DFT results

Calculations on trigonal ordered In0.75Al0.25N [P3m1] with PBE+D3 yield an average volume per atom of 14.4 Å3/atom.